First-principles data

monoclinic HfO2, substitutional silicon impurity at the hafnium site next to an interstitial nitrogen atom (Si_Hf–N_i), defect charge +1, C1 point symmetry; HSE06 at r2SCAN's lattice; minimum N-O bond distance at the defect site: 1.400 Å; mean Si–O distance (defect Si to 3 O neighbours): 1.633 Å
ZrHfO4 (space group Pc, monoclinic), interstitial nitrogen atom (N_i), polar o-phase, alternating Hf/Zr (001) layers, q = 0, 3-coordinate O site, defect point group C1; RPBE at r2SCAN's lattice; N-O bond distance at the defect site: 1.358 Å